Computed values

According to transition-state theory on rev-vdW-DF2//r2SCAN+rVV10 (no better than guessing on published processes), the initial uptake of MoCl5 after the inhibitor acetylacetone (enol) (100 Pa; a layer with a one-molecule gap in each cell wherever it stays) on uncovered Mo(110) compared with a SiOCH surrogate, methylated amorphous SiO2 carrying 2.8 Si-bound CH3 and 1.4 OH per nm² (precursor gas at 10 Pa) (remark: this method missed its lab check on sticking probabilities; first steps on ideal surfaces, not a film's selectivity; one patch of a glass that a learned potential made; the slab may have a lower form; this approach missed its lab check on selectivity; uptake on Mo(110) may be too high) has a log10[uptake rate on Mo(110) / uptake rate on SiOCH] at 250 °C of 4.2 and a log10[uptake rate on Mo(110) / uptake rate on SiOCH] at 400 °C of 4.3.